Calculated properties

| formula | case | functional | C–O distance in the transition state, breaking bond [Å] | imaginary frequency of the transition state (magnitude, rigid slab) [cm-1] | net QTAIM charge on the adsorbate in the transition state [e] | zero-point energy correction to the forward activation energy [eV] |
|---|---|---|---|---|---|---|
| elementary step CHOH* → CH* + OH* over Ir(111) in the presence of 5.8 preadsorbed CH3C species per nm² | cell cross-section 1.03 nm^2 | rev-vdW-DF2 | 2.07 | 322 | -0.55 | -0.08 |